Compound	Space group	System	Method	Result
CaLa3Se4	Pm-3m	-	r2SCAN meta-GGA	unit-cell parameter a 6.077 Å
AuAg4In	Cmmm	(100) surface, 4.1 Å film	r2SCAN meta-GGA	mean nearest-neighbour distance 2.839 Å; extent of the slab's atomic coordinates along the surface normal 2.727 Å; minimum interatomic distance 2.798 Å